DFT results

We ran r2SCAN on NiPt(CN)6 [No. 225] and found that its distance to the next valence band of its spin is 0.00 eV.

When CsNa2CeI6 [No. 146] is calculated with r2SCAN+U, the distance to the next valence band of its spin is 0.45 eV and the distance to the valence top of the other spin is 0.45 eV.